Relaxed structures from a DFT study of interstitial Si near the interface of Si4O5N2 on Si(001)

They can include metastable forms and reference structures, such as a clean host or a free molecule. Learned potentials proposed many of the starting structures, and made any amorphous part.

A periodic cell (H6N22O54Si155, charge -2), relaxed in r2SCAN:
237
Lattice="11.5491 0 0 0 11.5491 0 -0.5436 -0.5228 28.8671" pbc="T T T"
O 10.911 7.282 0.15
O 0.411 11.329 0.28
O 3.313 11.309 0.312
Si 10.316 11.398 0.498
Si 2.209 3.546 0.648
Si 9.3 3.827 0.585
O 5.164 6.008 0.588
Si 4.954 11.235 0.632
Si 4.579 7.515 0.652
Si 5.214 3.273 0.826
Si 9.47 7.431 1.002
Si 2.282 7.574 1.012
Si 1.856 11.336 1.113
Si 9.568 1.767 1.807
O 5.565 8.061 1.827
Si 5.482 5.221 2.039
Si 1.796 5.51 2.011
Si 9.558 9.564 1.958
Si 5.498 1.442 2.128
Si 1.844 1.815 2.22
Si 9.371 5.504 2.233
Si 5.543 9.648 2.29
Si 1.83 9.41 2.376
Si 7.594 1.706 3.258
Si 11.364 1.842 3.403
Si 11.408 5.546 3.414
Si 7.389 5.596 3.425
Si 7.625 9.638 3.391
Si 3.653 5.545 3.496
Si 11.349 9.438 3.509
Si 3.705 1.712 3.619
Si 3.698 9.551 3.742
Si 7.498 3.636 4.735
Si 7.505 7.597 4.715
Si 7.594 -0.079 4.82
Si 11.388 3.691 4.847
Si 11.364 7.479 4.807
Si 11.375 11.431 4.781
Si 3.704 3.673 4.908
Si 3.705 7.494 4.875
Si 3.654 11.438 5.05
Si 9.427 3.692 6.149
Si 9.421 7.512 6.135
Si 1.752 3.671 6.233
Si 5.647 3.664 6.216
Si 1.743 7.515 6.187
Si 5.646 7.54 6.191
Si 5.668 11.415 6.227
Si 9.492 11.426 6.191
Si 1.679 11.42 6.255
Si 9.471 1.79 7.549
Si 9.431 5.612 7.539
Si 1.721 9.455 7.534
Si 9.46 9.457 7.499
Si 1.733 1.773 7.61
Si 5.634 1.762 7.594
Si 1.752 5.611 7.581
Si 5.651 5.61 7.559
Si 5.626 9.469 7.553
Si 3.687 1.745 8.923
Si 7.561 1.768 8.922
Si 3.703 5.619 8.928
Si 11.363 5.615 8.932
Si 3.657 9.477 8.877
Si 7.559 9.466 8.897
Si 11.367 9.466 8.901
Si 11.368 1.776 8.952
Si 7.545 5.613 8.95
Si -0.169 -0.172 10.294
Si 3.668 -0.18 10.28
Si 7.562 -0.162 10.268
Si -0.167 3.684 10.31
Si 3.692 3.664 10.276
Si 7.536 3.671 10.291
Si -0.167 7.57 10.279
Si 3.668 7.58 10.27
Si 7.541 7.564 10.284
Si 5.621 -0.169 11.591
Si 9.449 3.645 11.647
Si 5.609 3.679 11.642
Si 5.599 7.635 11.615
Si 9.469 7.586 11.636
Si 1.759 -0.187 11.675
Si 9.468 -0.163 11.663
Si 1.777 3.644 11.655
Si 1.754 7.543 11.664
Si 9.494 5.614 12.893
Si 5.518 5.681 12.884
Si 5.599 1.71 12.974
Si 1.767 5.575 12.986
Si 5.663 9.546 13.046
Si 1.755 1.724 13.063
Si 9.459 1.738 13.059
Si 1.8 9.459 13.073
Si 9.442 9.491 13.056
Si 7.508 5.773 14.075
Si -0.184 5.433 14.306
Si 3.72 1.739 14.382
Si 7.49 1.71 14.375
Si 3.674 5.653 14.375
Si -0.174 9.4 14.385
Si 3.768 9.482 14.435
Si -0.175 1.686 14.463
Si 7.556 9.607 14.513
Si 7.322 3.833 15.292
Si -0.154 7.375 15.558
Si 7.462 7.553 15.63
Si 3.638 3.691 15.701
Si -0.195 -0.28 15.82
Si 3.718 -0.138 15.814
Si 3.69 7.556 15.825
Si -0.225 3.595 15.868
Si 7.611 -0.028 16.062
Si 9.071 3.832 16.735
Si 5.583 4.432 16.787
Si 9.436 7.087 16.763
H 1.67 1.556 16.929
Si 5.651 6.765 16.952
Si 1.662 7.409 16.997
Si 1.723 0.077 17.067
Si 1.822 4.053 17.128
Si 5.558 -0.051 17.315
N 9.224 5.419 17.384
Si 9.677 -0.061 17.492
O 8.319 2.737 17.795
Si 2.948 5.849 18.026
O 1.174 8.541 18.13
O 5.333 10.111 18.237
O 6.045 3.94 18.333
N 5.636 1.333 18.45
N 9.735 7.605 18.426
O 1.912 3.117 18.498
O 6.265 6.957 18.485
O 9.451 10.214 18.48
O 10.258 1.075 18.577
Si 6.899 2.589 18.597
Si 9.634 5.971 18.918
O 11.046 5.358 19.425
Si 9.361 8.91 19.431
Si 1.803 -0.043 19.454
N 3.535 -0.091 19.646
O 3.336 8.71 19.602
Si 4.386 9.947 19.568
Si 1.705 8.512 19.661
Si 4.526 1.319 19.814
Si 7.091 7.039 19.867
N 7.769 8.638 20.022
Si 10.817 1.281 20.103
O 7.4 2.305 20.11
Si 1.885 2.924 20.087
N 8.435 5.89 20.119
N 0.989 1.397 20.164
N 1.16 10.072 20.237
O 1.221 7.148 20.513
N 3.458 2.488 20.652
Si 0.409 5.695 20.72
O 7.541 -0.323 20.81
O 10.337 9.017 20.785
O 5.38 9.69 20.826
O 10.115 2.508 20.913
O 1.322 4.305 20.872
H 6.108 6.819 20.93
O 10.453 -0.017 20.995
Si 6.986 9.725 21.064
Si 7.045 1.169 21.231
Si -0.194 10.219 21.262
N 5.373 1.145 21.363
Si 9 5.63 21.71
N 10.747 5.854 21.995
H 2.958 0.435 22.148
Si 3.889 1.564 22.109
Si 9.232 2.665 22.28
O 8.613 4.154 22.259
O 7.98 1.64 22.467
O 8.103 6.685 22.56
O 7.296 9.262 22.607
O 0.392 10.401 22.779
Si 7.226 7.805 23.309
O 5.639 7.408 23.37
O 10.164 2.42 23.574
O 3.947 2.023 23.678
H 1.335 4.802 23.689
Si 10.965 6.154 23.682
O 10.81 7.744 24.042
Si 0.971 10.901 24.225
H 7.071 4.389 24.304
N 0.86 5.455 24.299
O 3.223 8.078 24.343
O 2.492 -0.081 24.402
O 9.664 5.537 24.454
O 0.065 0.581 24.746
Si 4.705 7.497 24.687
Si 3.573 1.017 24.937
N 7.837 7.737 24.914
Si 10.457 1.674 24.971
N 7.115 4.94 25.151
N 0.874 9.473 25.161
Si 8.391 6.075 25.304
Si 10.899 8.739 25.326
O 4.903 0.235 25.433
O 4.601 6.008 25.367
O 9.787 9.907 25.415
O 9.175 0.911 25.602
Si 2.197 8.492 25.556
N 5.378 8.6 25.822
O 10.922 2.809 26.007
Si 1.351 5.537 25.955
Si 7.059 8.811 26.031
N 7.269 10.532 26.024
O 3.033 1.931 26.157
Si 5.74 5.126 26.154
O 1.818 7.062 26.221
Si 8.896 10.998 26.24
O 2.483 4.455 26.377
Si 5.931 -0.104 26.659
O 10.865 7.895 26.699
O 2.967 9.368 26.662
N 5.106 3.656 26.782
N 8.869 6.131 26.934
Si 3.41 3.278 27.016
N 0.013 5.252 27.004
Si 4.46 9.082 27.179
O 6.487 1.279 27.294
Si -0.393 3.622 27.371
O 6.298 6.014 27.405
Si 10.456 6.496 27.416
O 7.458 8.359 27.546
O 9.236 10.987 27.828
Si 6.092 2.739 27.922
Si 7.63 6.772 27.944
N 5.11 10.514 27.888
O 0.753 2.825 28.172
O 4.381 7.859 28.211
O 7.469 3.416 28.434
O 9.934 3.629 28.395
H 1.216 7.305 28.526
N 3.208 2.984 28.728

A periodic cell (H6N22O54Si155, charge -1, net moment 1 μB), relaxed in r2SCAN:
237
Lattice="11.5491 0 0 0 11.5491 0 -0.5436 -0.5228 28.8671" pbc="T T T"
O 10.909 7.282 0.153
O 0.399 11.331 0.296
O 3.309 11.307 0.322
Si 10.303 11.397 0.495
Si 2.204 3.542 0.643
Si 9.298 3.83 0.584
O 5.16 6.007 0.592
Si 4.951 11.232 0.629
Si 4.576 7.515 0.654
Si 5.211 3.273 0.823
Si 9.466 7.428 0.998
Si 2.276 7.572 1.01
Si 1.85 11.334 1.118
Si 9.563 1.769 1.81
O 5.555 8.055 1.84
Si 5.477 5.221 2.041
Si 1.792 5.508 2.01
Si 9.553 9.56 1.957
Si 5.492 1.443 2.129
Si 1.841 1.812 2.223
Si 9.368 5.504 2.235
Si 5.535 9.645 2.292
Si 1.823 9.406 2.377
Si 7.587 1.703 3.263
Si 11.359 1.841 3.406
Si 11.405 5.541 3.417
Si 7.386 5.594 3.426
Si 7.619 9.635 3.392
Si 3.648 5.542 3.499
Si 11.342 9.436 3.509
Si 3.701 1.708 3.624
Si 3.691 9.548 3.743
Si 7.499 3.633 4.734
Si 7.5 7.595 4.711
Si 7.587 -0.083 4.82
Si 11.362 7.476 4.805
Si 11.369 11.429 4.779
Si 3.702 3.669 4.91
Si 11.385 3.688 4.85
Si 3.702 7.492 4.872
Si 3.647 11.434 5.051
Si 9.416 7.509 6.13
Si 1.75 3.667 6.233
Si 5.646 3.656 6.214
Si 9.424 3.688 6.153
Si 1.739 7.512 6.184
Si 5.642 7.537 6.188
Si 5.663 11.411 6.226
Si 9.485 11.425 6.191
Si 1.672 11.419 6.254
Si 9.427 5.61 7.54
Si 1.717 9.454 7.532
Si 9.458 9.452 7.499
Si 1.729 1.768 7.611
Si 5.632 1.756 7.596
Si 9.466 1.785 7.557
Si 1.751 5.609 7.58
Si 5.654 5.607 7.557
Si 5.625 9.463 7.553
Si 3.684 1.741 8.922
Si 7.555 1.76 8.931
Si 3.703 5.614 8.922
Si 11.361 5.613 8.93
Si 3.655 9.475 8.871
Si 7.557 9.459 8.898
Si 11.365 9.462 8.899
Si 11.367 1.77 8.955
Si 7.543 5.609 8.951
Si -0.167 -0.177 10.296
Si 3.668 -0.184 10.276
Si 7.56 -0.173 10.271
Si -0.17 3.681 10.304
Si 3.692 3.661 10.272
Si 7.536 3.67 10.292
Si -0.166 7.568 10.277
Si 3.67 7.578 10.261
Si 7.541 7.557 10.284
Si 5.615 -0.178 11.595
Si 1.775 3.64 11.648
Si 9.451 3.641 11.645
Si 5.607 3.673 11.642
Si 5.594 7.632 11.618
Si 9.472 7.584 11.637
Si 1.763 -0.191 11.674
Si 9.466 -0.166 11.665
Si 1.756 7.541 11.662
Si 9.5 5.61 12.888
Si 5.523 5.677 12.885
Si 5.603 1.705 12.973
Si 1.765 5.57 12.978
Si 1.754 1.723 13.058
Si 9.463 1.736 13.059
Si 1.805 9.454 13.076
Si 5.654 9.539 13.059
Si 9.444 9.488 13.06
Si 7.516 5.771 14.066
Si -0.178 5.43 14.302
Si 3.722 1.73 14.375
Si 7.494 1.704 14.373
Si 3.673 5.643 14.361
Si -0.171 9.403 14.385
Si -0.171 1.682 14.46
Si 3.763 9.475 14.453
Si 7.558 9.611 14.512
Si 7.341 3.833 15.283
Si -0.157 7.375 15.554
Si 7.473 7.549 15.616
Si 3.661 3.679 15.69
Si -0.187 -0.279 15.822
Si 3.723 -0.139 15.819
Si 3.691 7.534 15.828
Si -0.219 3.589 15.864
Si 7.617 -0.026 16.066
Si 9.081 3.833 16.737
Si 5.608 4.425 16.781
Si 9.438 7.089 16.768
H 1.686 1.566 16.919
Si 5.677 6.769 16.948
Si 1.645 7.398 17.016
Si 1.728 0.086 17.07
Si 1.839 4.049 17.107
Si 5.563 -0.049 17.32
N 9.231 5.42 17.383
Si 9.682 -0.058 17.495
O 8.322 2.736 17.785
Si 2.945 5.855 18.04
O 1.183 8.559 18.123
O 5.334 10.112 18.233
O 6.056 3.941 18.329
N 5.641 1.337 18.447
N 9.736 7.608 18.425
O 1.927 3.147 18.495
O 6.274 6.96 18.481
O 9.45 10.214 18.476
O 10.263 1.08 18.572
Si 6.908 2.587 18.599
Si 9.638 5.973 18.922
O 11.052 5.365 19.423
Si 9.362 8.915 19.433
Si 1.808 -0.032 19.457
N 3.54 -0.085 19.641
O 3.337 8.715 19.597
Si 4.389 9.952 19.569
Si 1.706 8.526 19.661
Si 4.531 1.325 19.815
Si 7.095 7.041 19.871
N 7.77 8.64 20.023
Si 10.821 1.291 20.102
O 7.41 2.303 20.108
Si 1.893 2.938 20.084
N 8.438 5.892 20.119
N 0.994 1.413 20.152
N 1.162 10.083 20.235
O 1.222 7.157 20.502
N 3.464 2.495 20.649
Si 0.409 5.704 20.722
O 7.544 -0.322 20.809
O 10.341 9.024 20.782
O 5.382 9.693 20.825
O 10.119 2.517 20.91
O 1.33 4.318 20.867
H 6.104 6.819 20.926
O 10.459 -0.008 20.991
Si 6.988 9.728 21.068
Si 7.051 1.171 21.233
Si -0.192 10.227 21.264
N 5.378 1.153 21.361
Si 9.001 5.634 21.713
N 10.749 5.86 21.995
H 2.96 0.444 22.143
Si 3.893 1.571 22.11
Si 9.237 2.67 22.28
O 8.615 4.158 22.258
O 7.987 1.643 22.466
O 8.101 6.69 22.556
O 7.296 9.265 22.609
O 0.393 10.406 22.779
Si 7.225 7.807 23.311
O 5.638 7.41 23.371
O 10.171 2.424 23.572
O 3.95 2.026 23.68
H 1.323 4.789 23.697
Si 10.966 6.157 23.684
O 10.811 7.745 24.046
Si 0.971 10.904 24.227
H 7.068 4.388 24.305
N 0.86 5.456 24.3
O 3.221 8.081 24.345
O 2.492 -0.078 24.4
O 9.662 5.538 24.451
O 0.065 0.583 24.749
Si 4.703 7.498 24.687
Si 3.572 1.019 24.937
N 7.836 7.737 24.916
Si 10.456 1.676 24.97
N 7.113 4.94 25.152
N 0.873 9.477 25.164
Si 8.39 6.074 25.304
Si 10.899 8.742 25.329
O 4.901 0.237 25.436
O 4.598 6.009 25.367
O 9.785 9.908 25.418
O 9.171 0.913 25.599
Si 2.195 8.494 25.557
N 5.377 8.599 25.825
O 10.915 2.811 26.009
Si 1.35 5.539 25.956
Si 7.058 8.811 26.033
N 7.267 10.532 26.026
O 3.03 1.931 26.158
Si 5.737 5.127 26.153
O 1.814 7.064 26.224
Si 8.893 11.001 26.236
O 2.481 4.457 26.383
Si 5.929 -0.103 26.66
O 10.863 7.898 26.703
O 2.964 9.367 26.667
N 5.104 3.656 26.785
N 8.868 6.129 26.934
Si 3.407 3.278 27.014
N 0.012 5.253 27.008
Si 4.459 9.081 27.179
O 6.485 1.278 27.302
Si -0.396 3.624 27.371
O 6.294 6.012 27.408
Si 10.454 6.498 27.416
O 7.457 8.358 27.549
O 9.231 10.994 27.828
Si 6.09 2.74 27.92
Si 7.627 6.771 27.94
N 5.108 10.515 27.891
O 0.745 2.819 28.174
O 4.382 7.864 28.221
O 7.465 3.417 28.442
O 9.936 3.633 28.404
H 1.212 7.301 28.524
N 3.204 2.983 28.73

A periodic cell (H6N22O54Si155, charge -1, net moment 1 μB), relaxed in r2SCAN:
237
Lattice="11.5491 0 0 0 11.5491 0 -0.5436 -0.5228 28.8671" pbc="T T T"
O 10.895 7.289 0.159
O 3.289 11.34 0.318
O 0.38 11.367 0.289
Si 10.285 11.432 0.487
Si 9.282 3.85 0.577
O 5.139 6.027 0.599
Si 4.926 11.243 0.647
Si 2.185 3.574 0.662
Si 4.548 7.531 0.662
Si 5.195 3.295 0.841
Si 9.45 7.45 0.998
Si 2.246 7.602 1.005
Si 1.829 11.368 1.112
Si 9.536 1.798 1.805
O 5.517 8.075 1.855
Si 9.524 9.592 1.939
Si 1.761 5.543 2.01
Si 5.465 1.462 2.138
Si 5.455 5.249 2.05
Si 1.812 1.844 2.224
Si 9.348 5.527 2.229
Si 5.497 9.665 2.305
Si 1.791 9.439 2.366
Si 7.56 1.743 3.258
Si 11.327 1.882 3.4
Si 7.365 5.631 3.42
Si 11.376 5.579 3.415
Si 7.591 9.674 3.379
Si 3.614 5.582 3.494
Si 11.309 9.479 3.496
Si 3.668 1.75 3.619
Si 3.648 9.586 3.742
Si 7.466 3.675 4.727
Si 7.471 7.638 4.697
Si 11.329 -0.075 4.766
Si 7.553 -0.042 4.807
Si 11.348 3.728 4.845
Si 11.325 7.522 4.791
Si 3.659 3.714 4.901
Si 3.659 7.532 4.864
Si 3.599 -0.07 5.037
Si 9.386 3.734 6.147
Si 9.383 7.56 6.117
Si 1.628 -0.076 6.24
Si 5.616 -0.081 6.194
Si 9.447 -0.074 6.178
Si 1.709 3.717 6.226
Si 5.603 3.713 6.195
Si 1.697 7.563 6.173
Si 5.604 7.589 6.164
Si 5.609 5.665 7.534
Si 9.387 5.664 7.524
Si 1.669 9.511 7.512
Si 5.567 9.525 7.511
Si 9.417 9.507 7.482
Si 1.682 1.82 7.601
Si 5.577 1.811 7.564
Si 9.42 1.832 7.55
Si 1.705 5.663 7.567
Si 3.607 9.539 8.841
Si 7.492 9.534 8.842
Si 3.639 1.802 8.904
Si 7.489 1.818 8.898
Si 11.323 1.828 8.947
Si 3.659 5.68 8.902
Si 7.496 5.673 8.922
Si 11.317 5.676 8.918
Si 11.323 9.53 8.884
Si 7.491 -0.114 10.233
Si 3.647 3.726 10.248
Si 3.608 7.65 10.234
Si 7.455 7.645 10.218
Si 3.621 -0.126 10.252
Si 11.338 -0.115 10.292
Si 7.479 3.728 10.251
Si 11.333 3.745 10.288
Si 11.332 7.639 10.258
Si 9.373 7.716 11.544
Si 5.56 -0.148 11.578
Si 9.39 -0.073 11.621
Si 1.734 3.722 11.625
Si 5.562 3.732 11.614
Si 9.387 3.713 11.601
Si 1.706 7.618 11.649
Si 5.53 7.69 11.582
Si 1.733 -0.12 11.666
Si 9.354 5.741 12.737
Si 5.586 1.749 12.926
Si 5.438 5.739 12.851
Si 1.749 1.811 13.031
Si 9.425 1.815 13.033
Si 1.683 5.648 12.963
Si 9.351 9.593 13.004
Si 1.754 9.528 13.073
Si 5.577 9.569 13.056
Si 7.432 5.857 14.013
Si 11.192 5.629 14.12
Si 3.731 1.786 14.336
Si -0.268 9.579 14.315
Si -0.185 1.817 14.406
Si 7.457 1.765 14.356
Si 3.597 5.685 14.351
Si 3.701 9.509 14.492
Si 7.493 9.677 14.496
Si 7.251 3.918 15.212
Si -0.281 7.549 15.426
Si 11.076 3.818 15.608
Si 7.447 7.605 15.595
Si 3.787 3.715 15.662
Si -0.19 -0.129 15.8
Si 3.725 -0.059 15.812
Si 3.683 7.54 15.854
Si 7.592 0.033 16.058
Si 8.955 3.902 16.666
Si 5.662 4.486 16.803
Si 9.409 7.122 16.759
Si 1.551 7.155 16.77
H 1.483 2.012 16.947
Si 1.762 -0.297 17.02
Si 5.712 6.83 16.954
Si 0.789 5.013 17.112
Si 2.178 3.317 17.232
Si 5.553 0 17.34
N 9.127 5.462 17.383
Si 9.681 -0.006 17.478
O 8.278 2.744 17.708
O 1.31 8.051 18.143
O 5.345 10.123 18.2
O 6.077 3.963 18.344
N 9.751 7.618 18.412
O 9.498 10.232 18.433
N 5.645 1.351 18.505
O 6.199 7.007 18.524
O 10.24 1.132 18.56
Si 6.914 2.594 18.603
O 2.837 3.155 18.736
Si 9.599 5.988 18.919
Si 1.866 -0.072 19.353
Si 9.388 8.938 19.404
O 10.955 5.348 19.525
Si 1.777 8.402 19.635
O 3.401 8.664 19.571
Si 4.423 9.933 19.55
N 3.573 -0.104 19.658
Si 4.565 1.306 19.915
Si 7.086 7.078 19.883
Si 10.906 1.334 20.042
N 1.082 1.456 19.955
N 7.799 8.657 19.993
O 7.488 2.297 20.087
N 8.406 5.92 20.122
N 1.189 10.002 20.097
Si 2.094 2.902 20.169
O 1.307 7.066 20.547
Si 0.419 5.66 20.747
O 7.655 -0.343 20.776
O 1.372 4.28 20.798
O 10.358 9.047 20.759
O 5.431 9.704 20.799
O 10.613 0.02 20.935
N 3.517 2.361 20.936
O 10.235 2.537 20.908
H 6.11 6.895 20.958
Si 7.035 9.736 21.052
Si 7.165 1.147 21.21
Si -0.11 10.208 21.195
N 5.507 1.086 21.403
Si 9.008 5.639 21.705
N 10.763 5.846 22.022
O 8.638 4.147 22.213
H 3.295 0.143 22.31
Si 4.051 1.396 22.263
Si 9.319 2.685 22.256
O 8.114 1.611 22.433
O 8.108 6.677 22.574
O 7.323 9.259 22.594
O 0.51 10.374 22.705
Si 7.231 7.808 23.312
O 5.639 7.427 23.376
O 10.223 2.489 23.577
H 1.313 4.781 23.722
Si 10.958 6.15 23.706
O 4.023 1.957 23.789
O 10.786 7.738 24.058
Si 0.973 10.88 24.198
H 7.058 4.383 24.317
N 0.858 5.459 24.318
O 3.22 8.086 24.351
O 2.467 -0.08 24.466
O 9.653 5.525 24.468
O 0.023 0.545 24.665
Si 4.702 7.506 24.693
Si 10.466 1.677 24.948
N 7.833 7.741 24.921
Si 3.563 0.98 25.029
N 0.86 9.464 25.149
N 7.101 4.94 25.16
Si 8.38 6.073 25.311
Si 10.885 8.738 25.336
O 4.591 6.014 25.367
O 9.778 9.911 25.423
O 4.875 0.176 25.515
O 9.167 0.923 25.562
Si 2.189 8.496 25.561
N 5.374 8.602 25.837
O 10.955 2.773 26.016
Si 1.344 5.543 25.971
Si 7.056 8.816 26.038
N 7.266 10.538 26.041
O 3.017 1.915 26.227
Si 5.725 5.131 26.159
O 1.812 7.068 26.236
Si 8.89 11.019 26.225
O 2.471 4.455 26.391
Si 5.936 -0.116 26.712
O 10.855 7.899 26.712
O 2.958 9.376 26.668
N 5.089 3.661 26.795
N 8.855 6.132 26.942
Si 3.394 3.287 27.042
N -0.001 5.252 27.012
Si 4.451 9.085 27.189
O 6.476 1.281 27.333
Si -0.402 3.617 27.368
O 6.28 6.02 27.411
Si 10.441 6.498 27.424
O 7.454 8.364 27.554
O 9.228 11.043 27.816
Si 6.073 2.75 27.935
Si 7.614 6.776 27.945
N 5.112 10.499 27.93
O 0.733 2.832 28.194
O 4.362 7.863 28.222
O 7.441 3.444 28.447
O 9.908 3.623 28.374
H 1.189 7.333 28.517
N 3.187 3.018 28.758

A periodic cell (H6N22O54Si155), relaxed in r2SCAN:
237
Lattice="11.5491 0 0 0 11.5491 0 -0.5436 -0.5228 28.8671" pbc="T T T"
O 10.905 7.282 0.165
O 0.393 11.322 0.297
O 3.305 11.298 0.326
Si 10.298 11.396 0.493
Si 2.197 3.533 0.639
Si 9.293 3.828 0.589
O 5.157 5.999 0.593
Si 4.947 11.228 0.63
Si 4.573 7.508 0.654
Si 5.206 3.265 0.823
Si 9.46 7.424 1.005
Si 2.272 7.558 1.012
Si 1.844 11.323 1.117
Si 9.559 1.763 1.811
O 5.553 8.046 1.84
Si 5.472 5.212 2.04
Si 1.786 5.494 2.014
Si 9.546 9.556 1.957
Si 5.487 1.436 2.13
Si 1.835 1.802 2.222
Si 9.362 5.498 2.242
Si 5.532 9.636 2.289
Si 1.817 9.393 2.375
Si 7.583 1.69 3.264
Si 11.354 1.827 3.407
Si 11.399 5.525 3.422
Si 7.38 5.58 3.43
Si 7.614 9.623 3.391
Si 3.643 5.528 3.5
Si 11.336 9.422 3.507
Si 3.695 1.696 3.622
Si 3.686 9.534 3.739
Si 7.495 3.618 4.737
Si 7.495 7.582 4.71
Si 11.357 7.463 4.804
Si 11.365 11.413 4.777
Si 7.583 11.452 4.819
Si 3.698 3.654 4.911
Si 11.377 3.67 4.856
Si 3.697 7.479 4.869
Si 3.643 11.419 5.047
Si 9.411 7.49 6.128
Si 1.746 3.648 6.233
Si 5.641 3.637 6.215
Si 9.415 3.663 6.162
Si 1.736 7.496 6.181
Si 5.637 7.521 6.185
Si 1.669 11.399 6.248
Si 5.658 11.393 6.222
Si 9.481 11.403 6.187
Si 9.422 5.592 7.539
Si 1.715 9.436 7.527
Si 5.62 9.445 7.55
Si 9.455 9.432 7.498
Si 1.726 1.744 7.608
Si 5.628 1.733 7.595
Si 9.458 1.751 7.566
Si 1.747 5.592 7.575
Si 5.651 5.591 7.553
Si 3.68 1.714 8.919
Si 7.543 1.718 8.941
Si 3.7 5.594 8.916
Si 7.538 5.589 8.95
Si 11.358 5.593 8.925
Si 7.551 9.435 8.895
Si 11.365 9.441 8.894
Si 3.652 9.454 8.867
Si 11.367 1.74 8.953
Si 3.692 3.637 10.26
Si 7.541 3.64 10.277
Si -0.169 3.656 10.29
Si -0.165 7.549 10.272
Si 7.537 7.539 10.285
Si 3.665 7.557 10.257
Si -0.168 11.342 10.298
Si 3.663 11.337 10.278
Si 7.54 11.331 10.296
Si 1.774 3.612 11.631
Si 5.614 3.624 11.618
Si 9.455 3.62 11.63
Si 5.585 7.601 11.618
Si 9.472 7.576 11.63
Si 5.584 11.307 11.632
Si 9.464 -0.185 11.665
Si 1.754 7.518 11.661
Si 1.764 11.33 11.679
Si 5.552 5.626 12.846
Si 9.513 5.594 12.862
Si 1.759 1.703 13.047
Si 5.614 1.668 12.966
Si 9.47 1.722 13.049
Si 1.771 5.538 12.961
Si 1.79 9.421 13.088
Si 5.601 9.464 13.123
Si 9.432 9.476 13.063
Si 7.534 5.746 14.04
Si -0.171 5.425 14.282
Si 3.706 5.553 14.303
Si -0.163 1.684 14.446
Si 3.731 1.668 14.355
Si 7.505 1.681 14.364
Si -0.18 9.428 14.393
Si 7.546 9.607 14.516
Si 3.688 9.401 14.555
Si 7.388 3.814 15.266
Si -0.194 7.381 15.523
Si 7.506 7.532 15.578
Si 3.73 3.611 15.659
Si -0.184 -0.25 15.832
Si 3.714 -0.162 15.85
Si -0.205 3.596 15.843
Si 3.706 7.355 15.845
Si 7.619 -0.03 16.066
Si 9.108 3.838 16.748
Si 5.668 4.39 16.764
Si 9.432 7.087 16.781
Si 5.771 6.739 16.926
H 1.717 1.631 16.994
Si 1.888 4.106 16.99
Si 1.728 0.137 17.084
Si 1.457 7.316 17.137
Si 5.573 -0.044 17.326
N 9.255 5.422 17.398
Si 9.68 -0.039 17.496
O 8.342 2.739 17.779
Si 3.046 5.988 17.924
O 1.102 8.56 18.161
O 5.344 10.119 18.238
O 6.083 3.938 18.325
N 5.658 1.347 18.439
N 9.722 7.627 18.425
O 1.972 3.457 18.511
O 6.309 6.949 18.468
O 9.438 10.237 18.474
O 10.266 1.108 18.556
Si 6.933 2.582 18.601
Si 9.652 5.991 18.939
O 11.086 5.423 19.431
Si 9.353 8.941 19.436
Si 1.821 0.02 19.454
N 3.551 -0.049 19.631
O 3.318 8.755 19.558
Si 4.388 9.979 19.569
Si 1.693 8.576 19.69
Si 4.546 1.357 19.81
Si 7.109 7.045 19.878
N 7.766 8.651 20.029
Si 10.836 1.355 20.077
N 1.014 1.511 20.066
O 7.433 2.297 20.105
Si 1.92 3.035 20.067
N 8.452 5.901 20.128
N 1.172 10.142 20.245
O 1.235 7.204 20.529
N 3.483 2.545 20.619
O 7.536 -0.319 20.819
Si 0.415 5.753 20.757
O 10.345 9.077 20.77
O 5.37 9.702 20.826
O 10.13 2.568 20.896
O 1.356 4.382 20.9
H 6.095 6.817 20.91
O 10.497 0.06 20.978
Si 6.977 9.733 21.081
Si 7.059 1.179 21.242
Si -0.192 10.278 21.269
N 5.381 1.184 21.356
Si 9.002 5.649 21.732
N 10.747 5.889 22.009
H 2.933 0.509 22.111
Si 3.894 1.614 22.1
Si 9.251 2.687 22.28
O 8.618 4.17 22.266
O 8.005 1.653 22.462
O 8.089 6.708 22.549
O 7.283 9.272 22.617
O 0.38 10.434 22.784
Si 7.215 7.814 23.325
O 5.63 7.414 23.373
O 10.191 2.427 23.562
O 3.956 2.044 23.673
H 1.28 4.752 23.724
Si 10.964 6.169 23.706
O 10.812 7.753 24.067
Si 0.97 10.921 24.238
H 7.071 4.384 24.319
N 0.858 5.461 24.309
O 3.218 8.087 24.346
O 2.495 -0.062 24.379
O 9.649 5.546 24.446
Si 4.697 7.5 24.693
O 0.07 0.599 24.769
Si 3.573 1.031 24.93
N 7.832 7.742 24.923
Si 10.453 1.687 24.974
N 7.109 4.945 25.159
N 0.873 9.491 25.166
Si 8.385 6.079 25.314
Si 10.899 8.756 25.346
O 4.898 0.246 25.433
O 4.593 6.012 25.372
O 9.783 9.919 25.421
O 9.164 0.921 25.588
Si 2.192 8.503 25.558
N 5.373 8.6 25.829
O 10.895 2.831 26.009
Si 1.348 5.546 25.967
Si 7.054 8.816 26.042
N 7.262 10.537 26.027
O 3.024 1.943 26.147
Si 5.732 5.131 26.159
O 1.805 7.075 26.223
Si 8.886 11.012 26.236
O 2.478 4.467 26.394
Si 5.923 -0.1 26.66
O 10.861 7.914 26.721
O 2.962 9.374 26.668
N 5.1 3.659 26.789
N 8.868 6.138 26.941
Si 3.403 3.282 27.015
N 0.009 5.262 27.017
Si 4.454 9.083 27.183
O 6.482 1.28 27.301
Si -0.404 3.633 27.376
O 6.29 6.017 27.412
Si 10.453 6.508 27.427
O 7.453 8.363 27.558
O 9.227 11.008 27.827
Si 6.088 2.741 27.921
Si 7.623 6.775 27.947
N 5.104 10.517 27.892
O 0.739 2.818 28.168
O 4.372 7.865 28.224
O 7.462 3.417 28.445
O 9.935 3.64 28.416
H 1.209 7.286 28.526
N 3.198 2.974 28.731
